Calculated properties

Crystal & Symmetry & Theory & Remark & Result \\
\hline
La4Pt4SbAs3 & Imm2 & MACE-MPA-0 (machine-learned potential) & - & maximum zone-centre vibrational frequency of the computational cell 211.3 cm⁻¹ \\
RhNiCu$_{2}$ & Pmm2 & DFT-LDA & doubtful & ΔE$_{f}$ 0.1 eV per atom \\